crystal & case & method & remark & bare-substrate work function [eV] \\
\hline
clean copper (111) surface & ordered monolayer of the thiol C4H10S (R-SH → RS* + ½ H2, R = butyl), surface density 3.64 molecules per nm², 1 in each cell & rev-vdW-DF2 & not checked against measurements & 5.07 \\